{"formula": "GaBi (gallium bismuthide)", "sg": "P2/m, #10", "xc": "DFT (PBEsol)", "cell volume per atom [Å^3/atom]": 25.0}
{"formula": "TiNi2Al5", "sg": "I4/mmm, #139", "xc": "HSE06 hybrid DFT", "cell volume per atom [Å^3/atom]": 13.7}